The etch step (*Si)(*SiH)2Si(OH) + H2O(g) → (*SiH)2Si(OH)2 + *SiH (H2O breaking the Si-Si back bond) on H-covered Si(110) with one adatom bound to each topmost Si (1.25 nm² cell) was studied in HSE06-D3(BJ)//r2SCAN+rVV10 (remark: its k-points omit Γ, so the gap may be too wide), where its computed electronic band gap of the thin slab prior to the step, with surface states included equals 2.51 eV, its slab HOMO energy vs. vacuum before the reaction step equals -5.63 eV, its energy of the lowest unoccupied state of the initial slab, referenced to vacuum equals -3.12 eV, its computed band gap of the thin slab at the transition state, including surface states equals 2.37 eV and its computed band gap of the thin slab with adsorbed products, including surface states equals 2.54 eV.
the gas-phase protolysis Rh(CH2CHCHCH2)Cp + HCOOH → Rh(CH2CHCHCH2)(HCOO) + CpH was studied in transition-state theory with Eckart tunneling on ωB97M-V//ωB97X-D3(BJ) (remark: this method missed its lab check on rates), where its log10 k_HPL at 100 °C (k in cm³/molecule/s) equals -31.0, its log10 k_HPL at 200 °C (k in cm³/molecule/s) equals -27.6, its log10 k_HPL at 300 °C (k in cm³/molecule/s) equals -25.4 and its log10 k_HPL at 400 °C (k in cm³/molecule/s) equals -23.7.
Within HSE06 on r2SCAN geometries, an O atom (bonded to 1 In and 2 Ga at 1.82 to 2.18 Å) in amorphous In-Ga-Zn oxide (In:Ga:Zn = 2:3:1) (defect-free, quenched sample 2) (remark: such values missed their lab check; a learned potential made the glass) is found to have a ¹⁷O C_Q of 5.33 MHz.
Within HSE06 on r2SCAN geometries, an In atom (bonded to 5 O at 2.10 to 2.18 Å) in amorphous In₂O₃ (defect-free, quenched sample 4) (remark: such values missed their lab check, which had only other elements; a learned potential made the glass; the sign means little, as η is near 1) is found to have an indium-115 quadrupolar coupling C_Q of 178 MHz.